PBEsol run on TaSi2 (No. 151), Ru dopant on a Si site, sublattice concentration 1/18 finished: substitution energy = 1.80 eV
PET-MAD-S 1.6 (machine-learned potential) run on Sn3GaSc2 (No. 141), (001) surface plane, 15.1-Å-thick slab finished: surface formation energy = 0.98 J m⁻²
r2SCAN run on Rh5Sr2Ge4 (No. 69), Al dopant on a Ge site, sublattice concentration 1/12 finished: substitution energy = -0.29 eV
r2SCAN run on GaAlAs2 (P3m1), Sn substituting for Ga (site 1 of 3), 1 in 12 finished: calculated highest occupied to lowest unoccupied eigenvalue gap = 0.000 eV